formula	space group	system	theory	result
EuGaO3	C2/m	+0.8% strain applied along the [100] axis	PBEsol	maximum first-shell bond length around europium 2.410 Å; avg. transverse strain εT -0.277 %
Al8EuSr	Cmmm	-	PBE	maximum first-shell bond length around europium 3.562 Å
EuSiZn	Immm	-1.6% (100) biaxial strain	PBEsol	maximum first-shell bond length around europium 3.143 Å